| Crystal | Functional | Signed vertical distance of Sc above the clean slab's top atoms [Å] | off-site displacement of Sc [Å] | Closest scandium–silicon contact distance [Å] | Closest scandium–tantalum contact distance [Å] | Bader charge of the scandium atom [e] | Greatest distance moved by a host atom [Å] |
|---|---|---|---|---|---|---|---|
| Sc_Ta in TaSi<sub>2</sub>(10-12) (Si-terminated, site depth 1.2 Å) | rev-vdW-DF2 | -0.87 | 0.36 | 2.70 | 3.25 | 1.36 | 0.40 |